Computed values

Within r2SCAN shifted to the HSE06 gap, Mg<sub>2</sub>PdH<sub>4</sub> in C2/c, No. 15 is found to have a refractive index at 589 nm (along b) of 2.60, a refractive index at 589 nm (at 33° from c) of 2.65 and a refractive index at 589 nm (at 57° from a) of 2.77.
Pb(AsF<sub>6</sub>)F in P-1, No. 2 was studied in r2SCAN+rVV10 shifted to the HSE06 gap, where its refractive index at 589 nm (at 24° from b) equals 1.63, its refractive index at 589 nm (at 56° from c) equals 1.65 and its refractive index at 589 nm (at 27° from a) equals 1.65.